First-principles data

crystal; space group; system; method; average DOS within approximately ±0.4 eV of the Fermi level [states/eV per atom]
TaWN₂ (tantalum tungsten nitride); Pmm2, #25; neutral interstitial hydrogen atom, 24 atoms per supercell; PBEsol; 0.390
Ti₃Ta₂Si₃ (titanium tantalum silicide); Ama2, #40; -; LDA; 0.763
intermetallic TaNiAl₂; I4̄m2, #119; cobalt-on-nickel substitution, 1 out of 9; PBE; 0.751
Nb2CAl; R-3m; N substituting for C, 1 in 7; PBE; 0.580